Relaxed structures from a DFT study of MgZnO2 (Pmc21) with Zr on 3.12% of the Mg sites (6.6×10²⁰ cm⁻³); ordered alloy, periodic array of neutral dopants, at the undoped r2SCAN lattice

They can include metastable forms, forms that only their symmetry keeps from distorting, and reference structures, such as a clean host or a free molecule. Many lattices were held, and may come from another functional.

A doped cell (31 Mg, 64 O, 32 Zn and 1 Zr atoms), relaxed in r2SCAN on the undoped crystal's lattice:
128
Lattice="6.5291 0 10.3053 6.5291 0 -10.3053 6.5291 11.228 0" pbc="T T T"
Mg 9.808 4.669 -7.712
Zn 11.42 7.46 -7.704
Zn 8.233 1.899 -7.595
Mg 13.058 10.193 -7.621
O 6.529 0.909 -7.261
O 8.167 3.772 -7.137
O 9.787 6.529 -7.11
O 11.399 9.348 -7.131
Mg 6.529 0.954 -5.208
Zn 11.434 3.75 -5.155
Mg 9.812 0.941 -5.149
Zn 8.166 3.768 -5.129
Mg 9.793 6.571 -5.142
Mg 13.058 6.567 -5.141
Zn 11.405 9.344 -5.132
Zn 14.711 9.344 -5.132
O 4.897 1.854 -4.618
O 8.162 1.854 -4.618
O 8.161 7.477 -4.559
O 11.426 7.468 -4.553
O 13.058 10.318 -4.602
O 6.529 4.707 -4.547
O 9.804 4.698 -4.542
O 9.782 10.308 -4.545
Zn 4.913 1.871 -2.616
Zn 8.145 1.871 -2.616
Zn 11.353 1.9 -2.609
Mg 6.529 4.664 -2.577
Mg 9.791 4.667 -2.578
Mg 13.058 4.663 -2.581
Zn 8.164 7.467 -2.578
Zn 11.43 7.475 -2.563
Zn 14.686 7.475 -2.563
Mg 9.798 10.261 -2.584
Mg 13.058 10.272 -2.615
Mg 16.319 10.261 -2.584
O 3.272 0.91 -1.975
O 6.529 0.912 -1.998
O 9.786 0.91 -1.975
O 4.895 3.747 -2.006
O 8.163 3.747 -2.006
O 11.429 3.747 -1.976
O 6.529 6.531 -1.964
O 9.793 6.528 -1.957
O 13.058 6.52 -1.954
O 8.159 9.368 -1.977
O 11.432 9.369 -2
O 14.684 9.369 -2
Mg 3.352 0.945 -0.017
Mg 9.706 0.945 -0.017
Mg 6.529 0.957 -0.026
Zn 4.915 3.755 -0.014
Zn 8.143 3.755 -0.014
Zn 11.397 3.855 -0.007
Zn 14.72 3.855 -0.007
Mg 6.529 6.568 0.003
Mg 9.79 6.571 0.01
Mg 13.058 6.583 0.013
Mg 16.326 6.571 0.01
Zn 8.252 9.293 -0.014
Zn 17.864 9.293 -0.014
Zn 11.445 9.355 -0.011
Zn 14.672 9.355 -0.011
Zr 13.058 0.954 0.121
O 1.687 1.879 0.603
O 4.922 1.877 0.585
O 8.136 1.877 0.585
O 11.371 1.879 0.603
O 3.287 4.705 0.621
O 6.529 4.706 0.608
O 9.771 4.705 0.621
O 13.058 4.694 0.624
O 4.901 7.466 0.605
O 8.157 7.466 0.605
O 11.421 7.478 0.589
O 14.696 7.478 0.589
O 9.797 10.325 0.607
O 13.058 10.322 0.596
O 16.32 10.325 0.607
O 6.529 10.274 0.656
Zn 4.921 1.877 2.57
Zn 8.137 1.877 2.57
Mg 6.529 4.66 2.578
Mg 9.779 4.669 2.593
Mg 13.058 4.674 2.601
Zn 8.167 7.46 2.602
Zn 11.427 7.483 2.583
Zn 14.69 7.483 2.583
Mg 9.808 10.26 2.582
Mg 13.058 10.27 2.565
Mg 16.308 10.26 2.582
Zn 11.355 1.899 2.711
O 3.295 0.903 3.184
O 6.529 0.908 3.176
O 9.763 0.903 3.184
O 4.901 3.751 3.168
O 8.157 3.751 3.168
O 11.421 3.772 3.168
O 6.529 6.525 3.194
O 9.8 6.529 3.195
O 13.058 6.537 3.187
O 8.188 9.348 3.174
O 11.435 9.365 3.16
O 14.681 9.365 3.16
Mg 6.529 0.949 5.13
Zn 11.43 9.352 5.142
Zn 14.686 9.352 5.142
Mg 9.775 0.941 5.157
Zn 8.154 3.75 5.151
Zn 11.421 3.768 5.176
Mg 9.794 6.571 5.163
Mg 13.058 6.579 5.155
O 4.911 1.854 5.749
O 8.147 1.854 5.749
O 11.426 7.477 5.746
O 6.529 4.696 5.765
O 9.784 4.698 5.763
O 8.161 7.468 5.752
O 9.805 10.308 5.76
O 13.058 10.32 5.756
Zn 8.234 1.9 7.696
Mg 9.797 4.667 7.728
Zn 11.423 7.467 7.728
Mg 13.058 10.212 7.693
O 8.158 3.747 8.33
O 9.794 6.528 8.348
O 11.428 9.368 8.329
O 6.529 0.88 8.435
